Calculated properties

- rhombohedral Sb4S3 (0001) [No. 166], top layer Sb, then Sb and S: r2SCAN+rVV10 out-of-plane displacement of outer antimony atoms (positive away from the slab centre) 0.13 angstrom
- rhombohedral Rh4Sc3Ca (0001) [No. 166], top layer a half-occupied layer of Ca, then Rh: r²SCAN out-of-plane displacement of outer calcium atoms (positive away from the slab centre) 0.16 angstrom
- CaMo6S8 [R-3], (01-12) surface, ending in half a plane of S over Mo: r²SCAN out-of-plane displacement of outer sulfur atoms (positive away from the slab centre) 0.06 angstrom
- tetragonal Cu2SrGe2 (101) [No. 139], top layer a half-occupied layer of Sr, then Cu: r²SCAN out-of-plane displacement of outer strontium atoms (positive away from the slab centre) -0.15 angstrom
- Pd3Be [Cmcm], (010) surface, ending in Pd over 2 Pd: r²SCAN out-of-plane displacement of outer palladium atoms (positive away from the slab centre) -0.16 angstrom
- tetragonal Pd2LaGe2 (101) [No. 139], top layer a half-occupied layer of La, then Pd: r²SCAN out-of-plane displacement of outer lanthanum atoms (positive away from the slab centre) -0.34 angstrom
- Cu(IO3)2 [P21], (100) surface, ending in O over O and O: r²SCAN out-of-plane displacement of outer oxygen atoms (positive away from the slab centre) -0.15 angstrom
- orthorhombic AgYSrTe3 (011) [No. 63], top layer Ag, then Te: r2SCAN+rVV10 out-of-plane displacement of outer silver atoms (positive away from the slab centre) -0.29 angstrom
- rhombohedral Ga5Ba6N (0001) [No. 167], top layer a half-occupied layer of N, then Ga: r²SCAN out-of-plane displacement of outer nitrogen atoms (positive away from the slab centre) -1.01 angstrom
- B-Gd2O3 (010), top layer Gd2O3, then Gd2O3: r²SCAN out-of-plane displacement of outer gadolinium atoms (positive away from the slab centre) -0.12 angstrom
- BiRhS [P213], (210) surface, ending in Rh over Bi2S2: r²SCAN out-of-plane displacement of outer rhodium atoms (positive away from the slab centre) -1.30 angstrom
- Sc2Co [I4/mcm], (211) surface, ending in Co over Sc: r²SCAN out-of-plane displacement of outer cobalt atoms (positive away from the slab centre) -1.75 angstrom
- RbCON4H [P-1], (010) surface, ending in Rb over O: r²SCAN out-of-plane displacement of outer rubidium atoms (positive away from the slab centre) -0.23 angstrom
- rhombohedral Mo3W (02-21) [No. 166], top layer Mo3W, then Mo3W: r²SCAN out-of-plane displacement of outer molybdenum atoms (positive away from the slab centre) -0.09 angstrom, out-of-plane displacement of outer tungsten atoms (positive away from the slab centre) -0.10 angstrom
- monoclinic Sr5Ge2N6 (001) [No. 15], top layer Sr, then N: r²SCAN out-of-plane displacement of outer strontium atoms (positive away from the slab centre) -0.24 angstrom
- Ag3O4 [P21/c], (11-1) surface, ending in O (out of AgO) over Ag (out of AgO) and O: r²SCAN out-of-plane displacement of outer oxygen atoms (positive away from the slab centre) -0.22 angstrom